Calculated properties

Calculations on Ca3LaSb3 [P213] with HSEsol yield an ε_∞ of 11.81, a frequency of the softest optical mode at the Brillouin-zone center of 53 cm⁻¹ and a highest zone-centre phonon wavenumber with the longitudinal-optical (LO) correction of 201 cm⁻¹.
With GGA-PBEsol, we obtain for MgFeCo2 [Fm-3m] a phonon-limited resistivity along the most conductive direction at 300 K of 9.93 uOhm cm, a mean current spin polarization ⟨P⟩ (e-ph scattering only) of 81 %, a magnitude of the mean phonon-limited current spin polarization of 81 % and a largest phonon-limited transport spin polarisation along any direction of 81 %.